Calculations on a V_As defect in the vicinity of the interface between HfO2 and the Ga-terminated (001) surface of GaAs (d = 4.7 Å from interface 1 on the GaAs side, upper GaAs (001) face with cation termination contacting HfO2, 4×Ga coordination) with r2SCAN (remark: one site in one model; a metastable level in HSE06; the defect moves or rebonds away from this site; not converged with the cell's size; the same calculation in HSE06 missed its lab check) yield a (-2/-3) charge transition level above the VBM of GaAs of 0.56 eV. Calculations on a regular As-As bond with added 2 F near the interface of Al2O3 on As-terminated GaAs(001) (1.0 Å into the GaAs from interface 1, the upper As-terminated (001) face of GaAs against Al2O3) with TASK (remark: one site in one model; a metastable level in HSE06; the passivant doesn't stay bonded at the defect; the defect moves or rebonds away from this site; the same calculation in HSE06 missed its lab check) yield a (0/-1) charge transition level above the VBM of GaAs of 0.32 eV.